First-principles data

Q: What does GGA-PBEsol give for the Ni7Si (3 3 1) surface in #225?
A: The surface energy is 2.56 J/m^2.

Task: estimate the r²SCAN result for the Au2Al3Pb (0 0 1) surface in #129.
Answer: work function Φ 3.53 eV

Task: estimate the r²SCAN result for the (22-1) surface of MnNi2 in C2/m.
Answer: work function Φ 4.67 eV

Q: What does r2SCAN+U give for PbNi19O20 in P4/nmm?
A: The largest atomic magnetic moment is 1.66 μ_B, the magnetic polarization J is 0.00 T and the energy by which FM order is favored over the best competing order is -108 meV per magnetic atom.

Q: What does r2SCAN, with faces that a learned potential relaxed and DFT didn't give for Sr3V2O8 in #166?
A: The nanoparticle formation energy ΔE_f at a size of 5 nm, using slab models relaxed only with a machine-learned interatomic potential is -3.036 eV per atom.

Q: What does r²SCAN give for Li7Ag32AuF40 in #3?
A: The ΔH_f is -1.47 eV per atom.

Task: estimate the r²SCAN result for the TaSi2P2SeS (1 0 0) surface in #62 (another cut).
Answer: surface energy 0.04 J/m^2

Q: What does r²SCAN give for CsRu2P2 in #139 (face: (0 0 1))?
A: The area fraction of {001} facets in the Wulff shape is 55 %.

Task: estimate the r²SCAN result for GaAl3O6 in #146.
Answer: ΔH_f -3.00 eV per atom

Q: What does r²SCAN give for Na3Bi2O6 in #13?
A: The rigidity modulus is 27 GPa and the elastic modulus is 71 GPa.

Task: estimate the GW (G₀W₀@r2SCAN) result for Li6ZnGeSi2Te2Se8 in #5 (start: r²SCAN).
Answer: theoretical bandgap 3.34 eV

Q: What does r²SCAN give for the (110) surface of Ni2MnIn in Fm-3m?
A: The surface energy is 1.43 J/m^2.